First-principles data

With DFT (PBEsol), we obtain for Si5Ge2CSn2 in Imm2, No. 44 (P = 3 GPa) a unit-cell edge length a of 3.807 angstrom, a b-axis lattice constant of 3.830 angstrom, a cell parameter along the c axis of 27.57 angstrom, a mass density of 4.421 g/cm³, a mean distance to the closest neighbouring atom of 2.292 angstrom and a min. Ge–1NN distance of 2.344 angstrom.
With PBE+U, we obtain for Ag2FeAlF7 in Imma a unit-cell edge length a of 7.333 angstrom, a b-axis lattice constant of 10.46 angstrom and a cell parameter along the c axis of 7.767 angstrom.